DFT results

Crystal  Symmetry  Case  Theory  Result  lab value
LaAuO3  Pbcm, #57  hole carriers  r2SCAN + spin-orbit coupling  Seebeck coefficient at 300 K (doping 1e+18 per cm³) 712 μV/K; Seebeck coefficient at 300 K (doping 1e+19 per cm³) 514 μV/K; Seebeck coefficient at 300 K (doping 1e+20 per cm³) 318 μV/K; Seebeck coefficient at 300 K (doping 1e+21 per cm³) 132 μV/K  -
Ca3P2  C2/m  -  r2SCAN+rVV10  energy above hull 0.0 meV/atom; cohesive energy 4.08 eV/atom; density 2.25 g/cm³  Ca3P2 (trigonal, R3m): density 2.51 g/cm³